DFT results

harmonic transition-state theory on optB88-vdW//rev-vdW-DF2 gives SiCH3* → CH3* + Si* on the Ni-terminated (100) surface of δ-Ni2Si (b < a < c setting) with 2.9 PF3/nm² preadsorbed (in-plane cell area 1.05 nm²) (remark: the same calculation in rev-vdW-DF2 missed its lab check on clean surfaces' barriers) a log10 of the forward rate constant in s⁻¹ at 200 °C of 0.9, a log10 of the forward rate constant in s⁻¹ at 300 °C of 3.1, a log10 of the forward rate constant in s⁻¹ at 400 °C of 4.6 and a base-10 logarithm of the per-site reverse rate constant in s⁻¹ at 300 °C and unit coverages of 6.8.

transition-state theory with Eckart tunneling on r2SCAN-D4//ωB97X-D3(BJ) predicts that the gas-phase protolysis Ir(EtCp)(CO)2 + N2H4 → Ir(NH2NH)(CO)2 + EtCpH (EtCpH: 1-ethylcyclopentadiene) (remark: the same calculation in ωB97M-V missed its lab check on rates) has a log₁₀[k∞(100 °C)/(cm³ molec⁻¹ s⁻¹)] of -25.7, a log₁₀[k∞(200 °C)/(cm³ molec⁻¹ s⁻¹)] of -23.4, a log₁₀[k∞(300 °C)/(cm³ molec⁻¹ s⁻¹)] of -21.9 and a log₁₀[k∞(400 °C)/(cm³ molec⁻¹ s⁻¹)] of -20.8.